Relaxed structures from a DFT study of SiMe3Cl adsorbed on fluorinated bixbyite Y2O3(111), with 9.3 F per nm²

They can include metastable forms and reference structures, such as a clean host or a free molecule. Learned potentials proposed many of the starting structures, and made any amorphous part.

A slab (C3ClF18H9O63SiY48), relaxed in r2SCAN+rVV10 with the first 40 atoms held:
143
Lattice="14.9658 0 0 -7.4829 12.9608 0 0 0 29" pbc="T T F"
O -0.028 6.558 5
O -1.793 9.699 5
O 1.81 9.658 5.001
O 3.585 6.307 5.317
O -3.818 6.697 5.316
O 0.222 12.912 5.317
O 9.199 3.11 5.449
O 7.665 6.412 5.45
O 10.955 0.029 5.457
O 5.573 3.434 5.451
O 2.027 3.454 5.459
O 9.457 9.473 5.458
Y 7.277 2.026 5.811
Y 9.565 5.29 5.811
Y 5.596 5.64 5.811
Y -0.003 8.639 5.75
Y -1.866 5.791 5.893
Y 3.393 8.45 5.894
Y -1.538 11.675 5.894
Y 11.103 2.109 6.04
Y 3.754 2.286 6.041
Y 1.62 5.535 6.039
Y 7.582 8.562 6.041
Y -3.504 8.785 6.039
Y 1.873 11.597 6.039
Y 0.318 2.337 6.259
Y -5.621 11.512 6.259
Y 5.294 12.068 6.259
O 1.976 0.774 6.368
O 13.301 1.325 6.368
O 7.161 10.857 6.368
O 5.379 0.816 6.641
O 11.563 4.25 6.64
O 5.496 7.889 6.642
O -0.355 4.382 6.806
O 3.86 10.463 6.805
O -3.515 11.072 6.805
O -1.696 7.598 7.076
O 1.743 7.694 7.076
O -0.058 10.624 7.076
O 7.55 2.286 7.984
O 5.686 5.309 7.972
O 9.229 5.402 7.984
O 11.055 1.892 8.204
O 3.579 2.445 8.21
O 7.796 8.621 8.215
O 1.981 5.153 8.344
O 2.048 12.113 8.344
O 0.32 2.217 8.425
O -4.039 8.641 8.351
O -5.744 11.554 8.42
O 5.406 12.132 8.424
Y 2.067 0.863 8.839
Y 11.039 4.179 8.831
Y 5.822 7.45 8.824
Y 5.589 1.32 8.898
Y 13.177 1.358 8.856
Y 7.204 10.742 8.867
Y 0.005 4.377 9.001
Y -3.72 10.75 9.003
Y 3.693 10.784 8.995
Y 9.124 1.186 9.116
Y 3.941 4.467 9.118
Y 9.362 7.303 9.147
Y 7.488 4.313 9.156
Y 1.854 7.303 9.194
Y -2.105 7.696 9.194
Y 0.234 10.918 9.192
O -3.502 12.889 9.606
F -0.003 0.006 9.696
O -1.97 3.47 9.686
O -0.193 6.561 9.68
O 1.919 9.536 9.706
O 5.461 9.51 9.673
O -1.735 9.843 9.694
O 7.252 0.04 9.751
O 11.283 6.219 9.849
O 3.91 6.671 9.815
O 5.682 3.286 9.9
O 9.346 3.313 9.961
O 7.426 6.412 9.968
O 12.916 1.001 11.142
O 1.936 1.216 11.117
O 7.59 10.699 11.198
O 0.185 4.281 11.284
O -3.941 10.687 11.329
O 3.768 11.015 11.299
O 9.447 0.941 11.365
O 3.56 4.272 11.358
O 9.389 7.728 11.406
O 1.821 7.463 11.51
O -1.945 7.644 11.499
O 0.102 10.839 11.505
O 5.567 1.143 11.59
F 5.641 7.554 11.596
O 7.474 4.271 11.706
F 11.206 4.258 11.71
Y 3.731 0.011 11.8
Y 5.626 9.819 11.831
Y 0.006 0.125 11.903
Y -1.714 3.148 11.903
Y -0.071 6.468 11.931
Y -1.852 9.782 11.94
Y 7.412 0.018 11.975
Y 5.514 3.25 12.043
Y 3.644 6.408 12.009
Y -3.736 6.561 12.033
Y 1.911 9.696 11.952
Y 9.293 3.13 12.1
Y 7.553 6.431 12.096
Y 11.233 0.008 12.257
Y 1.76 3.144 12.303
Y 9.312 9.767 12.327
O -0.075 2.043 12.912
F -1.829 5.316 12.943
F 3.816 8.725 12.915
F -0.009 8.655 13.034
F -1.986 11.822 12.987
F 5.755 11.878 13.022
F -5.682 12.089 12.989
F 11.271 2.129 13.148
F 5.479 5.464 13.083
F 9.428 5.512 13.105
F 7.37 8.64 13.075
F 7.666 1.978 13.201
F 3.611 2.131 13.204
F 1.853 5.338 13.217
F -3.756 8.652 13.201
F 2.029 11.806 13.239
H 3.336 0.384 14.865
H 0.434 0.422 15.005
H -3.31 11.809 15.156
Cl 9.027 10.001 15.277
C -3.957 12.565 15.605
C -7.013 12.946 16.005
H 7.019 12.412 16.187
Si -5.541 11.847 16.257
H 4.084 0.065 16.424
H 0.522 0.817 16.715
C -5.372 11.33 18.034
H -4.539 10.638 18.165
H 8.687 10.842 18.397
H -5.185 12.206 18.661

A slab (C3ClF18H9O63SiY48), relaxed in r2SCAN+rVV10 with the first 40 atoms held:
143
Lattice="14.9658 0 0 -7.4829 12.9608 0 0 0 29" pbc="T T F"
O -0.028 6.558 5
O -1.793 9.699 5
O 1.81 9.658 5.001
O 3.585 6.307 5.317
O -3.818 6.697 5.316
O 0.222 12.912 5.317
O 9.199 3.11 5.449
O 7.665 6.412 5.45
O 10.955 0.029 5.457
O 5.573 3.434 5.451
O 2.027 3.454 5.459
O 9.457 9.473 5.458
Y 7.277 2.026 5.811
Y 9.565 5.29 5.811
Y 5.596 5.64 5.811
Y -0.003 8.639 5.75
Y -1.866 5.791 5.893
Y 3.393 8.45 5.894
Y -1.538 11.675 5.894
Y 11.103 2.109 6.04
Y 3.754 2.286 6.041
Y 1.62 5.535 6.039
Y 7.582 8.562 6.041
Y -3.504 8.785 6.039
Y 1.873 11.597 6.039
Y 0.318 2.337 6.259
Y -5.621 11.512 6.259
Y 5.294 12.068 6.259
O 1.976 0.774 6.368
O 13.301 1.325 6.368
O 7.161 10.857 6.368
O 5.379 0.816 6.641
O 11.563 4.25 6.64
O 5.496 7.889 6.642
O -0.355 4.382 6.806
O 3.86 10.463 6.805
O -3.515 11.072 6.805
O -1.696 7.598 7.076
O 1.743 7.694 7.076
O -0.058 10.624 7.076
O 7.549 2.286 7.984
O 5.686 5.309 7.972
O 9.229 5.401 7.984
O 11.054 1.892 8.204
O 3.579 2.445 8.21
O 7.796 8.621 8.215
O 1.98 5.153 8.344
O 2.047 12.113 8.344
O 0.32 2.217 8.425
O -4.039 8.642 8.351
O -5.744 11.554 8.42
O 5.405 12.132 8.424
Y 2.066 0.863 8.839
Y 11.039 4.179 8.831
Y 5.822 7.45 8.824
Y 5.588 1.32 8.898
Y 13.176 1.358 8.856
Y 7.203 10.742 8.867
Y 0.004 4.378 9.001
Y -3.72 10.75 9.003
Y 3.692 10.784 8.995
Y 9.124 1.186 9.116
Y 3.941 4.467 9.118
Y 9.362 7.303 9.147
Y 7.487 4.313 9.156
Y 1.853 7.303 9.194
Y -2.106 7.697 9.194
Y 0.233 10.918 9.192
O -3.502 12.889 9.606
F -0.003 0.006 9.695
O -1.971 3.47 9.686
O -0.193 6.561 9.679
O 1.918 9.537 9.707
O 5.46 9.51 9.673
O -1.736 9.843 9.695
O 7.252 0.04 9.752
O 11.283 6.219 9.848
O 3.91 6.671 9.815
O 5.681 3.287 9.9
O 9.346 3.313 9.961
O 7.426 6.412 9.968
O 12.916 1.001 11.142
O 1.934 1.215 11.117
O 7.589 10.7 11.198
O 0.184 4.282 11.283
O -3.942 10.687 11.329
O 3.767 11.015 11.298
O 9.445 0.941 11.366
O 3.56 4.273 11.358
O 9.387 7.727 11.405
O 1.82 7.463 11.51
O -1.945 7.644 11.498
O 0.099 10.84 11.507
O 5.566 1.143 11.589
F 5.641 7.554 11.597
O 7.474 4.272 11.706
F 11.205 4.258 11.71
Y 3.73 0.011 11.8
Y 5.625 9.819 11.83
Y 0.005 0.125 11.902
Y -1.714 3.148 11.903
Y -0.072 6.469 11.93
Y -1.854 9.783 11.942
Y 7.41 0.019 11.976
Y 5.513 3.251 12.043
Y 3.643 6.408 12.009
Y -3.736 6.561 12.033
Y 1.909 9.697 11.953
Y 9.292 3.13 12.1
Y 7.553 6.431 12.096
Y 11.231 0.008 12.257
Y 1.76 3.145 12.301
Y 9.311 9.767 12.326
O -0.075 2.044 12.911
F -1.829 5.316 12.943
F 3.815 8.726 12.915
F -0.009 8.655 13.034
F -1.995 11.824 12.993
F 5.753 11.876 13.023
F -5.684 12.087 12.989
F 11.271 2.129 13.148
F 5.479 5.464 13.083
F 9.428 5.512 13.105
F 7.369 8.643 13.075
F 7.663 1.98 13.201
F 3.609 2.131 13.202
F 1.853 5.338 13.216
F -3.756 8.647 13.198
F 2.03 11.806 13.239
H 3.228 0.431 14.878
H 0.364 0.464 14.923
Cl 9.085 9.991 15.276
H -3.356 11.932 15.327
C -4.082 12.668 15.676
H 6.884 12.269 15.863
C -7.182 12.887 15.872
Si -5.668 11.878 16.237
H 3.856 0.247 16.511
H 0.178 0.68 16.655
C -5.597 11.401 18.032
H -4.743 10.754 18.237
H 8.463 10.875 18.339
H -5.499 12.296 18.652

A slab (C3ClF18H9O63SiY48), relaxed in r2SCAN+rVV10 with the first 40 atoms held:
143
Lattice="14.9658 0 0 -7.4829 12.9608 0 0 0 29" pbc="T T F"
O -0.028 6.558 5
O -1.793 9.699 5
O 1.81 9.658 5.001
O 3.585 6.307 5.317
O -3.818 6.697 5.316
O 0.222 12.912 5.317
O 9.199 3.11 5.449
O 7.665 6.412 5.45
O 10.955 0.029 5.457
O 5.573 3.434 5.451
O 2.027 3.454 5.459
O 9.457 9.473 5.458
Y 7.277 2.026 5.811
Y 9.565 5.29 5.811
Y 5.596 5.64 5.811
Y -0.003 8.639 5.75
Y -1.866 5.791 5.893
Y 3.393 8.45 5.894
Y -1.538 11.675 5.894
Y 11.103 2.109 6.04
Y 3.754 2.286 6.041
Y 1.62 5.535 6.039
Y 7.582 8.562 6.041
Y -3.504 8.785 6.039
Y 1.873 11.597 6.039
Y 0.318 2.337 6.259
Y -5.621 11.512 6.259
Y 5.294 12.068 6.259
O 1.976 0.774 6.368
O 13.301 1.325 6.368
O 7.161 10.857 6.368
O 5.379 0.816 6.641
O 11.563 4.25 6.64
O 5.496 7.889 6.642
O -0.355 4.382 6.806
O 3.86 10.463 6.805
O -3.515 11.072 6.805
O -1.696 7.598 7.076
O 1.743 7.694 7.076
O -0.058 10.624 7.076
O 7.552 2.281 7.986
O 5.681 5.308 7.972
O 9.225 5.394 7.981
O 11.058 1.891 8.205
O 3.579 2.444 8.213
O 7.792 8.619 8.212
O 1.983 5.157 8.349
O -4.044 8.644 8.347
O 2.048 12.114 8.341
O 0.323 2.217 8.428
O -5.744 11.555 8.419
O 5.407 12.133 8.423
Y 2.069 0.861 8.843
Y 11.039 4.177 8.832
Y 5.818 7.451 8.82
Y 5.594 1.316 8.904
Y 13.176 1.353 8.864
Y 7.199 10.739 8.856
Y 0.006 4.378 9.002
Y -3.713 10.754 8.994
Y 3.692 10.796 9.005
Y 9.131 1.185 9.126
Y 3.942 4.465 9.124
Y 9.358 7.296 9.13
Y 7.485 4.311 9.154
Y 1.857 7.304 9.197
Y -2.107 7.698 9.192
Y 0.235 10.918 9.188
O -3.501 12.891 9.611
F -0.003 0.008 9.697
O -1.968 3.467 9.684
O -0.195 6.565 9.684
O 1.925 9.539 9.71
O 5.448 9.508 9.673
O -1.737 9.84 9.682
O 7.264 0.039 9.757
O 11.284 6.224 9.835
O 3.918 6.673 9.83
O 5.683 3.283 9.903
O 9.343 3.311 9.956
O 7.417 6.411 9.965
O 1.938 1.195 11.136
O 12.914 0.992 11.159
O 7.594 10.678 11.152
O 0.19 4.281 11.284
O -3.93 10.686 11.313
O 3.77 11.03 11.328
O 9.464 0.949 11.383
O 3.561 4.269 11.364
O 9.38 7.712 11.379
O 1.818 7.456 11.512
O -1.96 7.651 11.51
O 0.079 10.822 11.483
O 5.574 1.133 11.586
F 5.664 7.57 11.642
O 7.478 4.278 11.701
F 11.198 4.282 11.667
Y 3.743 0.01 11.812
Y 5.622 9.828 11.829
Y 0.014 0.122 11.904
Y -1.723 3.147 11.895
Y -0.076 6.468 11.932
Y -1.851 9.79 11.933
Y 7.431 0.004 11.984
Y 5.522 3.239 12.048
Y 3.645 6.407 12.018
Y -3.745 6.558 12.023
Y 1.9 9.698 11.952
Y 9.299 3.131 12.094
Y 7.555 6.423 12.094
Y 9.307 9.756 12.246
Y 11.235 0.014 12.332
Y 1.765 3.142 12.308
O -0.077 2.043 12.911
F -1.839 5.311 12.94
F 3.807 8.726 12.911
F -0.01 8.653 13.033
F -1.993 11.82 12.993
F 5.827 11.851 12.996
F -5.713 11.994 13.028
F 11.294 2.204 13.108
F 5.484 5.458 13.085
F 9.432 5.516 13.113
F 7.432 8.7 13.136
F 7.654 1.992 13.189
F 3.622 2.123 13.191
F 1.855 5.333 13.225
F -3.838 8.656 13.228
F 1.905 11.806 13.166
H -1.213 2.243 14.875
H 7.126 12.345 15.194
Cl 3.773 12.742 15.313
H 12.293 2.866 15.687
C 13.21 2.29 15.825
C 6.814 12.395 16.238
Si 12.858 0.585 16.451
H -1.123 2.819 16.544
H 6.569 11.384 16.568
H -7.301 12.749 16.827
C 12.212 0.577 18.193
H 11.334 1.218 18.289
H 4.453 12.532 18.511
H 12.978 0.951 18.878

A slab (C3ClF18H9O63SiY48), relaxed in r2SCAN+rVV10 with the first 40 atoms held:
143
Lattice="14.9658 0 0 -7.4829 12.9608 0 0 0 29" pbc="T T F"
O -0.028 6.558 5
O -1.793 9.699 5
O 1.81 9.658 5.001
O 3.585 6.307 5.317
O -3.818 6.697 5.316
O 0.222 12.912 5.317
O 9.199 3.11 5.449
O 7.665 6.412 5.45
O 10.955 0.029 5.457
O 5.573 3.434 5.451
O 2.027 3.454 5.459
O 9.457 9.473 5.458
Y 7.277 2.026 5.811
Y 9.565 5.29 5.811
Y 5.596 5.64 5.811
Y -0.003 8.639 5.75
Y -1.866 5.791 5.893
Y 3.393 8.45 5.894
Y -1.538 11.675 5.894
Y 11.103 2.109 6.04
Y 3.754 2.286 6.041
Y 1.62 5.535 6.039
Y 7.582 8.562 6.041
Y -3.504 8.785 6.039
Y 1.873 11.597 6.039
Y 0.318 2.337 6.259
Y -5.621 11.512 6.259
Y 5.294 12.068 6.259
O 1.976 0.774 6.368
O 13.301 1.325 6.368
O 7.161 10.857 6.368
O 5.379 0.816 6.641
O 11.563 4.25 6.64
O 5.496 7.889 6.642
O -0.355 4.382 6.806
O 3.86 10.463 6.805
O -3.515 11.072 6.805
O -1.696 7.598 7.076
O 1.743 7.694 7.076
O -0.058 10.624 7.076
O 7.548 2.285 7.984
O 5.683 5.309 7.973
O 9.226 5.395 7.984
O 11.057 1.89 8.204
O 3.575 2.444 8.211
O 7.795 8.619 8.214
O 1.98 5.158 8.345
O 2.047 12.113 8.341
O 0.323 2.217 8.428
O -4.041 8.643 8.351
O -5.743 11.555 8.42
O 5.407 12.133 8.424
Y 2.064 0.86 8.848
Y 11.04 4.174 8.834
Y 5.823 7.449 8.823
Y 5.587 1.319 8.897
Y 13.18 1.355 8.861
Y 7.2 10.742 8.861
Y 0.005 4.378 9.003
Y -3.712 10.754 8.996
Y 3.692 10.785 8.995
Y 9.125 1.188 9.116
Y 3.939 4.466 9.119
Y 9.358 7.295 9.138
Y 7.487 4.312 9.164
Y 1.852 7.305 9.195
Y -2.107 7.699 9.194
Y 0.236 10.918 9.19
O -3.504 12.891 9.611
F -0.001 0.008 9.71
O 7.25 0.039 9.749
O -1.967 3.468 9.685
O -0.197 6.564 9.684
O 1.92 9.537 9.706
O 5.455 9.508 9.67
O -1.73 9.843 9.691
O 11.286 6.217 9.843
O 3.914 6.676 9.822
O 5.678 3.283 9.899
O 9.348 3.31 9.964
O 7.419 6.411 9.975
O 12.918 0.998 11.146
O 1.937 1.194 11.144
O 7.584 10.689 11.171
O 0.189 4.286 11.286
O -3.93 10.684 11.313
O 3.768 11.016 11.298
O 9.451 0.936 11.361
O 3.553 4.27 11.354
O 9.383 7.715 11.383
O 1.814 7.465 11.51
O -1.958 7.655 11.509
O 0.099 10.837 11.503
O 5.56 1.139 11.594
F 5.664 7.578 11.63
O 7.475 4.27 11.687
F 11.209 4.254 11.696
Y 3.733 0.004 11.811
Y 5.622 9.827 11.828
Y 0.009 0.124 11.927
Y -1.714 3.147 11.903
Y -0.076 6.472 11.932
Y -1.847 9.791 11.939
Y 7.411 0.017 11.97
Y 5.517 3.251 12.041
Y 3.64 6.411 12.006
Y -3.741 6.554 12.026
Y 1.91 9.697 11.953
Y 9.291 3.132 12.11
Y 7.55 6.413 12.111
Y 11.23 0.011 12.259
Y 1.761 3.144 12.313
Y 9.309 9.753 12.252
O -0.078 2.049 12.905
F -1.835 5.318 12.937
F 3.81 8.728 12.914
F 5.464 5.468 13.037
F -0.011 8.658 13.034
F -1.995 11.824 12.993
F 5.759 11.869 13.018
F -5.702 11.995 13.026
F 11.27 2.131 13.146
F 9.443 5.507 13.077
F 7.429 8.697 13.133
F 7.666 1.959 13.172
F 3.624 2.147 13.211
F 1.862 5.338 13.223
F -3.828 8.662 13.226
F 2.024 11.804 13.235
H 5.572 1.572 14.866
H 4.094 4.239 14.916
Cl 7.486 4.435 15.338
C 5.908 1.706 15.896
H 6.896 1.253 15.99
C 4.35 4.359 15.969
H 4.408 5.428 16.182
Si 5.938 3.494 16.399
H 5.214 1.158 16.54
H 3.529 3.939 16.558
C 6.356 3.694 18.198
H 7.31 3.221 18.435
H 6.425 4.748 18.47
H 5.585 3.233 18.822

A slab (C3ClF18H9O63SiY48), relaxed in r2SCAN+rVV10 with the first 40 atoms held:
143
Lattice="14.9658 0 0 -7.4829 12.9608 0 0 0 29" pbc="T T F"
O -0.028 6.558 5
O -1.793 9.699 5
O 1.81 9.658 5.001
O 3.585 6.307 5.317
O -3.818 6.697 5.316
O 0.222 12.912 5.317
O 9.199 3.11 5.449
O 7.665 6.412 5.45
O 10.955 0.029 5.457
O 5.573 3.434 5.451
O 2.027 3.454 5.459
O 9.457 9.473 5.458
Y 7.277 2.026 5.811
Y 9.565 5.29 5.811
Y 5.596 5.64 5.811
Y -0.003 8.639 5.75
Y -1.866 5.791 5.893
Y 3.393 8.45 5.894
Y -1.538 11.675 5.894
Y 11.103 2.109 6.04
Y 3.754 2.286 6.041
Y 1.62 5.535 6.039
Y 7.582 8.562 6.041
Y -3.504 8.785 6.039
Y 1.873 11.597 6.039
Y 0.318 2.337 6.259
Y -5.621 11.512 6.259
Y 5.294 12.068 6.259
O 1.976 0.774 6.368
O 13.301 1.325 6.368
O 7.161 10.857 6.368
O 5.379 0.816 6.641
O 11.563 4.25 6.64
O 5.496 7.889 6.642
O -0.355 4.382 6.806
O 3.86 10.463 6.805
O -3.515 11.072 6.805
O -1.696 7.598 7.076
O 1.743 7.694 7.076
O -0.058 10.624 7.076
O 7.543 2.271 7.974
O 5.699 5.315 7.956
O 9.236 5.39 7.974
O 11.069 1.882 8.206
O 3.565 2.44 8.203
O 7.8 8.631 8.205
O 1.968 5.159 8.335
O -4.035 8.662 8.348
O 2.055 12.088 8.343
O 0.311 2.217 8.425
O -5.743 11.562 8.421
O 5.396 12.136 8.428
Y 11.034 4.176 8.834
Y 5.821 7.445 8.818
Y 7.2 10.745 8.837
Y 2.054 0.883 8.863
Y 5.581 1.321 8.906
Y 13.186 1.359 8.855
Y 0.024 4.37 9.03
Y -3.713 10.772 8.995
Y 3.693 10.758 8.991
Y 9.122 1.171 9.09
Y 7.487 4.304 9.137
Y 3.935 4.472 9.075
Y 9.362 7.303 9.103
Y 1.848 7.271 9.223
Y -2.105 7.709 9.191
Y 0.249 10.905 9.192
O -3.538 12.916 9.626
F -0.002 0.004 9.678
O 7.252 0.025 9.725
O -1.96 3.474 9.7
O -0.219 6.543 9.702
O 1.919 9.493 9.747
O 5.477 9.517 9.661
O -1.725 9.865 9.687
O 11.283 6.229 9.818
O 3.924 6.679 9.803
O 5.673 3.299 9.872
O 9.334 3.276 9.916
O 7.434 6.405 9.935
O 13.01 1.034 11.191
O 1.855 1.221 11.225
O 3.504 4.238 11.239
O 7.586 10.759 11.18
O 9.454 0.919 11.347
O 9.364 7.746 11.338
O -3.93 10.705 11.317
O 3.774 11.017 11.273
O 0.215 4.207 11.357
O 5.575 1.159 11.517
O -2.014 7.711 11.505
O 0.124 10.858 11.507
F 11.159 4.21 11.572
O 7.493 4.25 11.633
O 1.827 7.339 11.603
F 5.697 7.592 11.574
Y 3.722 0.052 11.82
Y 5.626 9.831 11.816
Y 7.399 0.034 11.946
Y 0.041 0.053 11.876
Y -1.748 3.195 11.882
Y -1.848 9.836 11.924
Y 5.503 3.262 12.011
Y 3.732 6.395 12.045
Y -0.172 6.517 11.998
Y -3.783 6.576 11.994
Y 1.91 9.665 11.975
Y 9.282 3.11 12.059
Y 7.569 6.41 12.057
Y 3.754 12.955 12.241
Y 9.32 9.759 12.252
Y 1.887 3.334 12.506
F -2.032 5.32 12.772
F 3.845 8.727 12.878
F 5.651 5.498 12.976
F -0.03 8.698 12.975
F -1.992 11.873 12.969
F 5.734 11.858 12.983
F -5.69 11.989 13.046
F 3.683 2.063 13.136
F 11.282 2.137 13.108
F 9.434 5.49 13.055
F 7.424 8.72 13.099
F 7.649 1.98 13.168
F -3.901 8.651 13.242
F 2.106 11.766 13.25
O -0.123 1.971 13.251
F 3.141 4.896 13.59
Cl 0.48 5.349 14.297
Si -0.142 1.833 14.919
H 7.82 12.325 14.995
H 6.096 12.629 15.248
H 2.309 1.601 15.265
H 12.456 2.436 15.285
H 1.877 3.328 15.343
C 14.58 0.051 15.445
H -1.479 3.881 15.368
C 1.541 2.315 15.58
C -1.548 2.825 15.63
H 14.74 0.008 16.527
H 1.502 2.27 16.673
H -1.54 2.753 16.721

A slab (C3ClF18H9O63SiY48), relaxed in r2SCAN+rVV10 with the first 40 atoms held:
143
Lattice="14.9658 0 0 -7.4829 12.9608 0 0 0 29" pbc="T T F"
O -0.028 6.558 5
O -1.793 9.699 5
O 1.81 9.658 5.001
O 3.585 6.307 5.317
O -3.818 6.697 5.316
O 0.222 12.912 5.317
O 9.199 3.11 5.449
O 7.665 6.412 5.45
O 10.955 0.029 5.457
O 5.573 3.434 5.451
O 2.027 3.454 5.459
O 9.457 9.473 5.458
Y 7.277 2.026 5.811
Y 9.565 5.29 5.811
Y 5.596 5.64 5.811
Y -0.003 8.639 5.75
Y -1.866 5.791 5.893
Y 3.393 8.45 5.894
Y -1.538 11.675 5.894
Y 11.103 2.109 6.04
Y 3.754 2.286 6.041
Y 1.62 5.535 6.039
Y 7.582 8.562 6.041
Y -3.504 8.785 6.039
Y 1.873 11.597 6.039
Y 0.318 2.337 6.259
Y -5.621 11.512 6.259
Y 5.294 12.068 6.259
O 1.976 0.774 6.368
O 13.301 1.325 6.368
O 7.161 10.857 6.368
O 5.379 0.816 6.641
O 11.563 4.25 6.64
O 5.496 7.889 6.642
O -0.355 4.382 6.806
O 3.86 10.463 6.805
O -3.515 11.072 6.805
O -1.696 7.598 7.076
O 1.743 7.694 7.076
O -0.058 10.624 7.076
O 7.553 2.277 7.99
O 5.677 5.311 7.971
O 9.225 5.395 7.976
O 11.066 1.89 8.211
O 3.572 2.447 8.214
O 7.791 8.624 8.207
O -4.045 8.648 8.336
O 2.052 12.115 8.34
O 0.315 2.215 8.427
O 1.981 5.151 8.354
O -5.745 11.555 8.412
O 5.407 12.139 8.427
Y 2.064 0.865 8.835
Y 11.03 4.185 8.827
Y 5.817 7.456 8.82
Y 7.197 10.735 8.841
Y 5.598 1.313 8.919
Y 13.177 1.351 8.873
Y 0.012 4.366 9.007
Y -3.716 10.754 8.99
Y 3.69 10.805 9.021
Y 9.135 1.18 9.141
Y 3.948 4.465 9.119
Y 9.36 7.302 9.119
Y 7.488 4.314 9.153
Y 1.854 7.304 9.198
Y -2.107 7.698 9.186
Y 0.233 10.911 9.183
O -3.53 12.9 9.611
O 7.269 0.029 9.747
O -1.976 3.476 9.688
O -0.196 6.535 9.699
O 1.927 9.538 9.705
O 5.454 9.516 9.674
O -1.748 9.836 9.666
F -7.473 12.958 9.674
O 11.282 6.239 9.817
O 3.915 6.67 9.825
O 5.682 3.29 9.9
O 9.345 3.31 9.947
O 7.421 6.423 9.95
O 7.612 10.716 11.146
O 13.03 1.029 11.21
O 1.882 1.226 11.179
O 0.184 4.197 11.331
O -3.932 10.686 11.303
O 9.441 0.964 11.409
O 3.558 4.262 11.373
O 9.383 7.727 11.363
O 3.765 11.024 11.351
O 5.572 1.122 11.526
O 1.814 7.455 11.496
O -1.957 7.651 11.5
O 0.046 10.799 11.456
F 11.192 4.323 11.601
F 5.669 7.569 11.616
O 7.489 4.301 11.661
Y 3.747 0.011 11.807
Y 5.608 9.829 11.836
Y 0.013 0.024 11.865
Y -1.792 3.17 11.865
Y -0.075 6.476 11.936
Y -1.86 9.79 11.926
Y 5.575 3.22 12.046
Y 3.657 6.436 12.01
Y -3.751 6.575 12.012
Y 1.89 9.709 11.954
Y -0.047 12.949 11.98
Y 9.295 3.131 12.086
Y 7.559 6.432 12.081
Y 9.316 9.756 12.25
Y 1.86 3.19 12.312
Y 3.728 12.956 12.477
F -1.849 5.321 12.917
F 3.806 8.692 12.883
F 5.881 11.806 12.934
F 11.304 2.291 12.981
F -0.015 8.631 13.022
F -2.01 11.83 12.976
F -5.678 11.996 13.013
F 7.555 2.051 13.128
F 5.491 5.455 13.057
F 9.436 5.526 13.09
F 7.432 8.701 13.102
F 1.794 11.78 13.078
O -0.08 2.008 13.188
F 3.68 2.093 13.161
F 1.857 5.38 13.194
F -3.835 8.661 13.216
Si -0.081 2.057 14.863
H -1.61 4.013 15.039
H 1.508 4.028 15.04
Cl 3.875 12.904 15.044
H 2.401 2.483 15.096
H 12.473 2.471 15.211
H -6.579 12.775 15.229
H 6.603 12.713 15.26
C 1.471 2.987 15.378
C -0.002 0.334 15.549
C -1.569 3.001 15.453
H 1.48 3.035 16.471
H -1.532 3.1 16.542
H 0.008 0.372 16.642
